| crystal | case | functional | E_vac − E_CBM [eV] |
|---|---|---|---|
| CdMnCl4 | 2D sheet | rSCAN | 3.82 |